DFT results

| crystal | case | functional | remark | result |
|---|---|---|---|---|
| In-Zn-O in the amorphous phase (In:Zn at. ratio 1:1) | O atom (neighbours Zn at 1.90 Å (which has 4 O), Zn at 1.99 Å (5 O), In at 2.03 Å (4 O); 3.15 Å from the defect) at an O vacancy holding one H (charge +1; as H on metal; the missing O was bonded to 1 In and 2 Zn; nearest metals Zn at 1.8 Å, Zn at 1.9 Å, In at 2.4 Å, In at 3.4 Å and Zn at 3.5 Å) | LAK on r²SCAN geometries | such values missed their lab check; a learned potential made the glass | nuclear quadrupole coupling constant C_Q of ¹⁷O -3.17 MHz; asymmetry ηQ of the quadrupole coupling tensor 0.75 |
| Ga-Zn-O in the amorphous phase (Ga:Zn at. ratio 1:2) | O atom (bonded to 1 Ga and 3 Zn at 1.86 to 2.05 Å), defect-free, melt-quenched sample 6 | r²SCAN with semicore states | such values missed their lab check; a learned potential made the glass | nuclear quadrupole coupling constant C_Q of ¹⁷O -3.16 MHz |
| Ga-Zn-O in the amorphous phase (Ga:Zn at. ratio 1:1) | O atom (bonded to 2 Ga and 1 Zn; 3.16 Å from the defect) at interstitial H (charge -1; as a hydroxyl; nearest metals Zn at 2.4 Å, Zn at 2.5 Å, Ga at 2.6 Å, Zn at 2.7 Å and Ga at 2.9 Å) | r2SCAN | such values missed their lab check; a learned potential made the glass; metals trap two of the electrons; the sign means little, as η is near 1 | nuclear quadrupole coupling constant C_Q of ¹⁷O -5.56 MHz; asymmetry ηQ of the quadrupole coupling tensor 0.91 |
| non-crystalline In–Ga–Zn oxide with [In]:[Ga]:[Zn] = 2:1:3 | O atom (bonded to 3 In and 1 Zn; 3.88 Å from the defect) at an O vacancy (charge +2; the missing O was bonded to 2 In and 2 Zn; nearest metals Zn at 2.1 Å, In at 2.3 Å, In at 2.3 Å, Zn at 2.4 Å and Zn at 3.5 Å) | LAK on r²SCAN geometries | such values missed their lab check; a learned potential made the glass | nuclear quadrupole coupling constant C_Q of ¹⁷O -1.75 MHz |
| Ga-Zn-O in the amorphous phase (Ga:Zn at. ratio 5:1) | O atom (bonded to 3 Ga; 3.74 Å from the defect) at interstitial H (charge +1; as a hydroxyl; nearest metals Ga at 2.3 Å, Ga at 2.4 Å, Ga at 2.7 Å, Ga at 2.9 Å and Ga at 3.1 Å) | HSE06 on r²SCAN geometries | such values missed their lab check; a learned potential made the glass | nuclear quadrupole coupling constant C_Q of ¹⁷O 5.72 MHz |
| amorphous In-Ga-Zn oxide (In:Ga:Zn = 2:3:1) | O atom (bonded to 1 In and 2 Ga at 1.82 to 2.17 Å), defect-free, quenched sample 6 | r²SCAN with semicore states | such values missed their lab check; a learned potential made the glass | nuclear quadrupole coupling constant C_Q of ¹⁷O 4.95 MHz |
| In-Ga-O in the amorphous phase (In:Ga at. ratio 1:5) | O atom (bonded to 1 In and 3 Ga; 2.77 Å from the defect) at an O vacancy with two H 3.9 and 4.1 Å away (charge 0; as two H on metals; the missing O was bonded to 3 Ga; the metals nearest to the vacant site are Ga at 2.1 Å, Ga at 2.1 Å, Ga at 2.8 Å, Ga at 2.9 Å and Ga at 2.9 Å) | r2SCAN | such values missed their lab check; a learned potential made the glass; includes a lasting rearrangement of the glass | nuclear quadrupole coupling constant C_Q of ¹⁷O 2.94 MHz; asymmetry ηQ of the quadrupole coupling tensor 0.38 |
| amorphous In-Ga-Zn oxide (In:Ga:Zn = 2:1:2) | O atom (bonded to 1 In, 1 Ga and 2 Zn at 1.87 to 2.22 Å), defect-free, quenched sample 7 | r²SCAN with semicore states | such values missed their lab check; a learned potential made the glass | nuclear quadrupole coupling constant C_Q of ¹⁷O -4.06 MHz |
| Ga-Zn-O in the amorphous phase (Ga:Zn at. ratio 2:1) | O atom (bonded to 3 Ga; 2.88 Å from the defect) at an O vacancy holding one H (charge +1; as H on metal; the missing O was bonded to 2 Ga and 1 Zn; nearest metals Ga at 2.1 Å, Zn at 2.4 Å, Ga at 2.5 Å, Ga at 2.6 Å and Zn at 3.2 Å) | HSE06 on r²SCAN geometries | such values missed their lab check; a learned potential made the glass | nuclear quadrupole coupling constant C_Q of ¹⁷O 4.69 MHz |
| non-crystalline In–Ga–Zn oxide with [In]:[Ga]:[Zn] = 1:4:1 | O atom (bonded to 3 Ga; 3.47 Å from the defect) at interstitial H (charge -1; as H on metal; nearest metals Ga at 1.7 Å, Zn at 1.9 Å, Zn at 2.6 Å, Ga at 3.1 Å and Ga at 3.3 Å) | LAK on r²SCAN geometries | such values missed their lab check; a learned potential made the glass; usually not the lowest form at this charge | nuclear quadrupole coupling constant C_Q of ¹⁷O 5.45 MHz |
| amorphous In-Ga oxide (In:Ga = 1:2) | O atom (bonded to 2 In and 1 Ga; to 1 In and 2 Ga without the defect; 1.54 Å from the defect) at an O vacancy holding two H (charge +2; as one H on metal and a hydroxyl; the missing O was bonded to 2 In and 1 Ga; nearest metals Ga at 1.9 Å, In at 2.3 Å, In at 2.4 Å, In at 3.4 Å and Ga at 3.5 Å) | r2SCAN | such values missed their lab check; a learned potential made the glass; includes a lasting rearrangement of the glass | nuclear quadrupole coupling constant C_Q of ¹⁷O 4.97 MHz; asymmetry ηQ of the quadrupole coupling tensor 0.12 |
| In-Zn-O in the amorphous phase (In:Zn at. ratio 5:1) | O atom (bonded to 4 In at 2.07 to 2.23 Å), defect-free, melt-quenched sample 4 | LAK on r²SCAN geometries | such values missed their lab check; a learned potential made the glass | nuclear quadrupole coupling constant C_Q of ¹⁷O -2.81 MHz |
| amorphous In-Ga oxide (In:Ga = 2:1) | O atom (bonded to 2 In and 1 Ga; 2.72 Å from the defect) at an O vacancy holding one H (charge +1; as H on metal; the missing O was bonded to 2 In and 2 Ga; nearest metals Ga at 1.8 Å, In at 2.2 Å, Ga at 2.3 Å, In at 2.4 Å and Ga at 3.4 Å) | HSE06 on r²SCAN geometries | such values missed their lab check; a learned potential made the glass; the structure isn't a minimum in HSE06 | nuclear quadrupole coupling constant C_Q of ¹⁷O 5.43 MHz |
| non-crystalline In–Ga–Zn oxide with [In]:[Ga]:[Zn] = 5:1:3 | O atom (bonded to 2 In and 1 Ga; 2.88 Å from the defect) at an O vacancy (charge 0; the missing O was bonded to 2 In, 1 Ga and 1 Zn; nearest metals In at 1.7 Å, In at 1.9 Å, Zn at 2.6 Å, Ga at 3.2 Å and Ga at 3.3 Å) | r2SCAN | such values missed their lab check; a learned potential made the glass | nuclear quadrupole coupling constant C_Q of ¹⁷O 5.10 MHz; asymmetry ηQ of the quadrupole coupling tensor 0.25 |
| In-Ga-O in the amorphous phase (In:Ga at. ratio 3:1) | O atom (bonded to 3 In and 1 Ga at 1.95 to 2.24 Å), defect-free, melt-quenched sample 7 | r²SCAN with semicore states | such values missed their lab check; a learned potential made the glass | nuclear quadrupole coupling constant C_Q of ¹⁷O 2.20 MHz |
| non-crystalline In–Ga–Zn oxide with [In]:[Ga]:[Zn] = 1:3:2 | O atom (bonded to 2 Ga and 2 Zn at 1.83 to 2.24 Å), defect-free, melt-quenched sample 8 | LAK on r²SCAN geometries | such values missed their lab check; a learned potential made the glass | nuclear quadrupole coupling constant C_Q of ¹⁷O 2.59 MHz |